Computed values

Within PBE0-D3(BJ)/SMD//B3LYP-D4, the aqueous cleavage of the Si-O bond of Si(OH)2-O in the ring Si(OH)2O(Si(OH)2O)2 (a cluster model of strained SiO2) by HF2⁻ (1 M etchant, 3 more waters treated explicitly, associative channel) (remark: this method missed its lab check) is found to have a Gibbs free energy of the reactant complex relative to the separated reactants at 25 °C of -24.5 kJ mol⁻¹, a ΔG‡(TS1) vs. separated reactants (Si–F formation, 25 °C) of 29.4 kJ mol⁻¹, a free energy of the adduct intermediate relative to the isolated reactants at 25 °C of 20.6 kJ mol⁻¹, a free-energy change from the separated reactants to the second transition state (Si–O bond scission accompanied by hydrogen transfer) at 25 °C of 27.5 kJ mol⁻¹ and a Gibbs energy ΔG of the post-reactive complex relative to the reactants at infinite separation (25 °C) of -14.8 kJ mol⁻¹.